Calculated properties

Task: estimate the r2SCAN+rVV10 result for LiSr2AsSe [P63/mmc, #194].
Answer: magnetization M 0.00 μB per atom